Simulation summary

When LuAl$_3$Se$_6$ [No. 163] is calculated with HSE06, the computed band gap is 3.98 eV. We ran AFQMC on the volume (against r2SCAN+rVV10) on Cs2TiF6 [P-3m1] and found that its correction by AFQMC to the volume is 0.6 %. When K$_4$Ru$_2$TaNbO$_{12}$ [No. 123] is calculated with r2SCAN+rVV10, the largest atomic moment is 1.38 μB, the magnetisation is 0.00 T, the size of the spin polarisation at Fermi level is 11 % and the lead of parallel spins over the best other order is -162 meV per magnetic atom. When schiavinatoite (NbBO$_4$) is calculated with r2SCAN, the density is 5.23 g/cm³ and the cohesive energy is 6.80 eV/atom. Experiment gives NbBO4 (I41/amd) a density of 5.27 g/cm³ (zircon type, X-ray density). When Cs4NiAg2O2 [P42/mmc] is calculated with PBE, the computed least direct gap is 0.31 eV. When AgAuOF$_2$ [No. 62] is calculated with PBE, the density is 7.19 g/cm³, the energy above competing phases is 30 meV/atom and the cohesive energy is 2.90 eV/atom. When Rb7V2F11 [Cmmm] is calculated with r2SCAN+U, the formation energy is -2.93 eV per atom. We ran r2SCAN on Sb$_6$O$_{13}$ [No. 8] and found that its volume is 14.8 Å³ per atom. When Zr$_4$Al$_3$ [No. 191] (nonmagnetic calculation) is calculated with r2SCAN, the formation energy is -0.51 eV per atom. When Cs$_4$CdAs$_2$ [No. 166] is calculated with r2SCAN, the volume is 48.5 Å³ per atom. We ran DD-r2SCANH with spin-orbit coupling on Rb2Al2Se3S [Cm] and found that its computed band gap is 5.09 eV. We ran r2SCAN on Fe6PtGa [Fm-3m] and found that its computed band gap is 0.00 eV. When Sr$_2$MgP$_2$ [No. 62] is calculated with HSE06, the computed least direct gap is 1.91 eV. When BaLaS$_2$Cl [No. 62] is calculated with r2SCAN+rVV10, the formation energy is -2.61 eV per atom. We ran PBE on phosphorus oxynitride (PON) [No. 5] and found that its magnetic moment is 0.00 μB per atom. We ran r2SCAN+rVV10 on Ir2OSe2 [Pbcn] and found that its volume is 15.4 Å³ per atom. When Cu2BeZn [Fm-3m] is calculated with r2SCAN, the magnetic moment is 0.00 μB per atom. We ran r2SCAN+rVV10 on tetragonal CsAuCl$_3$ perovskite [No. 139] and found that its bulk modulus is 20 GPa. When Ca2Pd3B [R-3m] is calculated with r2SCAN, the magnetic moment is 0.00 μB per atom. We ran r2SCAN on Ra$_9$Pr$_4$W$_{11}$O$_{48}$ [No. 81] and found that its formation energy is -2.86 eV per atom. When RbGd2F7 [P-421m] is calculated with PBE, the density is 5.09 g/cm³, the energy above competing phases is 38 meV/atom and the cohesive energy is 5.41 eV/atom. We ran r2SCAN+U on VB$_3$O$_6$ [No. 2] and found that its computed band gap is 1.80 eV. We ran r2SCAN+rVV10 on Hf$_9$S [No. 187] and found that its volume is 21.3 Å³ per atom. When TlAgCd2S4 [I-4] is calculated with r2SCAN+rVV10, the formation energy is -0.48 eV per atom.